Computed values

r2SCAN predicts that La₅YC₃Se₃ in Cm has a mean bond length at the Y site for 3-fold coordination of 2.631 angstrom and a mean bond length at the La site for 3-fold coordination of 2.744 angstrom. r2SCAN gives YLuH₂O₂S₂ in Pm a mean bond length at the Y site for 3-fold coordination of 2.344 angstrom and a mean bond length at the Lu site for 3-fold coordination of 2.314 angstrom.